Calculated properties

RPBE ΔSCF on r²SCAN+rVV10 geometries predicts that a surface Ru atom (bonded to H, 6 Al and 4 Ru, and to Si of the adsorbate; 0.1 Å above the adsorbate-free surface's top heavy atom) beside reacted SiH2I2 (split into SiH (on Ru), H (on Ru), I (on Ru) and I (on Al and Ru)) on bare RuAl(110) (coverage 1.00 per nm²) (remark: its lab check passed, but had no case like this; other products may be lower) has a Ru 3d5/2 binding energy shift relative to the substrate peak of 0.37 eV.